{"compound": "isolated Co atom on a suspended pristine 1H-TaS2 monolayer", "system": "as adsorbed", "method": "rev-vdW-DF2", "Bader charge of Co [e]": 0.15, "local magnetic moment on the Co atom from Hirshfeld partitioning [μB]": 0.87, "spin moment of the whole cell (N↑ − N↓) [μB]": 2.39, "shortest Co–S distance d_min [Å]": 2.11, "shortest Co–Ta distance d_min [Å]": 2.59}
{"compound": "ZnSe", "space_group": "F-43m", "system": "substitutional Co solute on the Zn site at a coherent (111) twin boundary, rotation twin, q = 0", "method": "DFT (r2SCAN)", "Bader charge of Co at the site nearest the fault plane [e]": 0.84, "nearest-neighbour distance of Co at the site closest to the fault plane [Å]": 2.422, "Bader charge of Co far from the fault [e]": 0.84, "nearest-neighbor distance of Co far from the fault [Å]": 2.421, "ΔV_rel at a site remote from the fault plane [Å3]": -2.2}
{"compound": "isolated Co atom on defective free-standing ML 1T-ZrS2 (one V_S, upper S sublayer)", "system": "binding site reached from above the sheet", "method": "r2SCAN+rVV10", "Bader charge of Co [e]": 0.04, "shortest Co–S distance d_min [Å]": 2.29, "shortest Co–Zr distance d_min [Å]": 2.75}
{"compound": "bare NiAl(110) surface", "system": "Co atom (bonded to 7 C, and to Al of the surface) of intact adsorbed CoCp(CO)2, adsorbed at an areal density of 1.08/nm²", "method": "r2SCAN on r2SCAN+rVV10 geometries", "ground-state QTAIM charge of Co [e]": 0.25, "Bader charge on Co in the core-hole state, including the charge of the hole [e]": 0.22, "adsorbate Bader electron gain in the core-hole state (overstates charge transfer)": 0.94}
{"compound": "TaN", "space_group": "P-6m2", "system": "Co diffusing by the vacancy mechanism, occupying the N lattice site, associated with a missing N atom", "method": "DFT (r2SCAN)", "Bader charge of Co in the lowest-energy configuration [e]": -1.37, "m_Co, lowest-energy state [μB]": 0.0, "ground-state relaxation volume [Å3]": 9.6, "minimum Co-N distance in the ground state [Å]": 2.09, "minimum Co-Ta distance in the ground state [Å]": 2.21}
{"compound": "one cobalt atom on free-standing monolayer 1H-WSe2 with oxygen in place of one selenium of the upper face", "system": "landing site for approach from below", "method": "r2SCAN+rVV10", "Bader charge of Co [e]": 0.35, "local magnetic moment on the Co atom from Hirshfeld partitioning [μB]": 1.19, "spin moment of the whole cell (N↑ − N↓) [μB]": 1, "shortest Co–Se distance d_min [Å]": 2.21, "shortest Co–W distance d_min [Å]": 2.57}
{"compound": "Nb4N3", "space_group": "I4/mmm", "system": "Co diffusing by the vacancy mechanism, occupying the Nb lattice site, associated with a missing Nb atom", "method": "DFT (r2SCAN)", "Bader charge of Co in the lowest-energy configuration [e]": 0.37, "m_Co, lowest-energy state [μB]": 1.96, "ground-state relaxation volume [Å3]": -5.5, "minimum Co-N distance in the ground state [Å]": 2.23, "minimum Co-Nb distance in the ground state [Å]": 2.83}
{"compound": "TaC", "space_group": "Fm-3m", "system": "Co interstitial", "method": "DFT (r2SCAN)", "Bader charge on Co [e]": 0.04, "Co magnetic moment [μB]": 0.0, "relaxation volume [Å3]": 14.8, "closest Co-C contact [Å]": 1.94, "closest Co-Ta contact [Å]": 2.26}
{"compound": "clean CoSi2(111) with the surface stacking sequence Si/Co/Si", "system": "surface Co atom (bonded to 7 Si, and to C of the adsorbate; 0.3 Å below the adsorbate-free surface's top heavy atom) beside reacted W(CO)6 (split into C5O5W (on Co and Si) and CO (on Co)), adsorbed at an areal density of 0.91/nm²", "method": "r2SCAN on r2SCAN+rVV10 geometries", "remark": "other products may be lower", "ground-state QTAIM charge of Co [e]": -0.62, "Bader charge on Co in the core-hole state, including the charge of the hole [e]": -0.45}
{"compound": "interstitial Co in amorphous SiO2", "system": "in the +2 charge state, mean over the most stable site of each cell", "method": "DFT (r2SCAN)", "remark": "a learned potential made the glass", "Bader charge of Co [e]": 1.41, "spin moment of the whole cell (N↑ − N↓) [μB]": 3}
{"compound": "TiSi2", "space_group": "Fddd", "system": "Co diffusing by the vacancy mechanism, Ti-site substitutional–vacancy pair, vacancy also on the Ti site, a shortest and c longest axis", "method": "DFT (r2SCAN)", "remark": "a structure wasn't relaxed in its final electronic state", "QB(Co, TS) from Bader charge analysis [e]": -0.24, "Co magnetic moment at the saddle point [μB]": 0.0, "V_rel (saddle point) [Å3]": -2.1, "minimum Co-Si distance at the transition state [Å]": 2.42, "minimum Co-Ti distance at the transition state [Å]": 3.11}
{"compound": "Ti3SiC2", "space_group": "P63/mmc", "system": "Co migration by the interstitial mechanism", "method": "DFT (r2SCAN)", "Bader charge of Co in the lowest-energy configuration [e]": -1.01, "m_Co, lowest-energy state [μB]": 0.85, "ground-state relaxation volume [Å3]": 8.2, "minimum Co-Si distance in the ground state [Å]": 2.17, "minimum Co-Ti distance in the ground state [Å]": 2.46}
{"compound": "extra Co atom in fluorosilicate glass (SiOF) with 7% F", "system": "in the +1 charge state, mean over the most stable site of each cell", "method": "DFT (r2SCAN)", "remark": "the glass is a bond-switching model", "Bader charge of Co [e]": 0.82, "spin moment of the whole cell (N↑ − N↓) [μB]": 2}
{"compound": "one excess Co atom in methyl-terminated silicate glass (SiCOH) having 2 methyl groups per 3 Si atoms", "system": "q = +1 e, averaged over the simulation cells", "method": "DFT (r2SCAN)", "remark": "the glass is a bond-switching model", "atoms-in-molecules charge of Co in the pre-migration state [e]": 0.81, "total magnetic moment in the initial state of migration [μB]": 2, "d_min(Co–X), X = any atom, migration initial state [Å]": 2.02, "strain energy of the amorphous host at the initial state of the hop [eV]": 0.57}
{"compound": "MoP", "space_group": "P-6m2", "system": "Co migration by the vacancy mechanism, on P's site, paired with a vacancy of P", "method": "DFT (r2SCAN)", "QB(Co, TS) from Bader charge analysis [e]": -0.15, "Co magnetic moment at the saddle point [μB]": 1.86, "V_rel (saddle point) [Å3]": -1.7, "minimum Co-Mo distance at the transition state [Å]": 2.52, "minimum Co-P distance at the transition state [Å]": 3.13}
{"compound": "bare Co(0001) slab", "system": "surface Co atom (bonded to 9 Co, and to I of the adsorbate; level with the adsorbate-free surface's top heavy atom; one of 6 alike) beside reacted SiH2I2 (split into SiH (on Co), H (on Co) and 2 × I (on Co)), adsorbed at an areal density of 1.19/nm²", "method": "r2SCAN on r2SCAN+rVV10 geometries", "remark": "other products may be lower", "ground-state QTAIM charge of Co [e]": 0.04, "Bader charge on Co in the core-hole state, including the charge of the hole [e]": -0.06, "site-resolved Co spin moment in the electronic ground state [μB]": 1.81, "Co local magnetic moment (spin part, with core hole) [μB]": 0.50, "CLS_max − CLS_min for Co 2p3/2 over like atoms (initial state) [eV]": 0.09}
{"compound": "TiN", "space_group": "Fm-3m", "system": "Co on Ti's site", "method": "DFT (r2SCAN)", "Bader charge on Co [e]": 0.96, "Co magnetic moment [μB]": 1.99, "relaxation volume [Å3]": -0.7, "closest Co-N contact [Å]": 2.16}
{"compound": "MoN", "space_group": "Pnma", "system": "Co on N's site", "method": "DFT (r2SCAN)", "Bader charge on Co [e]": -0.62, "Co magnetic moment [μB]": 0.0, "relaxation volume [Å3]": 7.7, "closest Co-Mo contact [Å]": 2.26, "closest Co-N contact [Å]": 2.87}
{"compound": "Co adatom on free-standing single-layer hexagonal BN with a four-atom vacancy (one N plus its three nearest neighbours) whose 6 rim atoms are singly H-terminated", "system": "as adsorbed", "method": "r2SCAN+rVV10", "Bader charge of Co [e]": 0.11, "local magnetic moment on the Co atom from Hirshfeld partitioning [μB]": 2.75, "spin moment of the whole cell (N↑ − N↓) [μB]": 3, "shortest Co–B distance d_min [Å]": 2.24, "shortest Co–N distance d_min [Å]": 2.32}
{"compound": "TiC", "space_group": "Fm-3m", "system": "Co diffusing by the vacancy mechanism, occupying the Ti lattice site, associated with a missing Ti atom", "method": "DFT (r2SCAN)", "Bader charge of Co in the lowest-energy configuration [e]": 0.64, "m_Co, lowest-energy state [μB]": 0.0, "ground-state relaxation volume [Å3]": -5.0, "minimum Co-C distance in the ground state [Å]": 1.97}
{"compound": "one Co atom on free-standing monolayer 1T-PtS2 with two S vacancies, one in each face and as close as they can be", "system": "where it lands", "method": "r2SCAN+rVV10", "Bader charge of Co [e]": 0.58, "local magnetic moment on the Co atom from Hirshfeld partitioning [μB]": 1.87, "spin moment of the whole cell (N↑ − N↓) [μB]": 1, "shortest Co–Pt distance d_min [Å]": 2.40}